First-principles data

We ran r2SCAN on HSE06 geometries on boron replacing carbon in zinc-blende SiC (3C polytype, charge 0, spin 1/2, about C1 symmetry, nucleus: C with 4 Si at 1.88 to 1.90 Å, 3.14 Å from the atom with the most spin) (remark: in a test radical the isotropic part was over 25% off the all-electron value) and found that its A_iso(¹³C) is 13.1 MHz and its ¹³C anisotropic hyperfine parameter b (A∥ = a + 2b) is 5.70 MHz.